La4PtGa3 [Pmm2]; r²SCAN; modulus of elasticity in shear 18.1 GPa; Young's modulus 49.0 GPa; Poisson's ratio σ 0.36; D_calc 7.33 g/cm³; bulk modulus under hydrostatic loading 56.9 GPa; universal anisotropic index 0.96
TaNiRuIr [Pmmm]; r²SCAN; modulus of elasticity in shear 158 GPa; Young's modulus 401 GPa; Poisson's ratio σ 0.27; D_calc 16 g/cm³; bulk modulus under hydrostatic loading 295 GPa; universal anisotropic index 0.56
BaSr2FeO5 [Immm, No. 71]; r²SCAN+U; modulus of elasticity in shear 40.1 GPa; Young's modulus 107 GPa; Poisson's ratio σ 0.33; D_calc 5.56 g/cm³; bulk modulus under hydrostatic loading 108 GPa; universal anisotropic index 2.5
Ir4Al [I4/m, No. 87]; r²SCAN; modulus of elasticity in shear 153 GPa; Young's modulus 394 GPa; Poisson's ratio σ 0.29; D_calc 18.8 g/cm³; bulk modulus under hydrostatic loading 310 GPa; universal anisotropic index 0.48
ZnHf3N2 [P63/mmc]; r²SCAN; modulus of elasticity in shear 98.3 GPa; Young's modulus 250 GPa; Poisson's ratio σ 0.27; D_calc 12.3 g/cm³; bulk modulus under hydrostatic loading 182 GPa; universal anisotropic index 0.46
SrNiAs2 [Cmcm, No. 63]; r²SCAN; modulus of elasticity in shear 35.1 GPa; Young's modulus 91.7 GPa; Poisson's ratio σ 0.31; D_calc 6.15 g/cm³; bulk modulus under hydrostatic loading 78.9 GPa; universal anisotropic index 0.48
Ti2CuIn [I4/mmm, No. 139]; r²SCAN; modulus of elasticity in shear 57.3 GPa; Young's modulus 148 GPa; Poisson's ratio σ 0.29; D_calc 6.84 g/cm³; bulk modulus under hydrostatic loading 117 GPa; universal anisotropic index 2.5
CoGe2 (cobalt digermanide) [C2/m, No. 12]; r²SCAN; modulus of elasticity in shear 64.8 GPa; Young's modulus 168 GPa; Poisson's ratio σ 0.30; D_calc 7.92 g/cm³; bulk modulus under hydrostatic loading 136 GPa; universal anisotropic index 1.5 [measured: CoGe2 (face-centered orthorhombic): density = 7.5 g/cm³]